When ZnSbO3F in Cm is calculated with QSGW, the lowest direct quasiparticle bandgap at the QSGW level is 4.94 eV.
We ran QSGW on monoclinic NaAgAl₂(CO₃)₂(OH)₄ in C2/m and found that its lowest direct quasiparticle bandgap at the QSGW level is 8.24 eV.
We ran QSGW on trigonal CaClGeS in P-3m1 and found that its lowest direct quasiparticle bandgap at the QSGW level is 1.26 eV.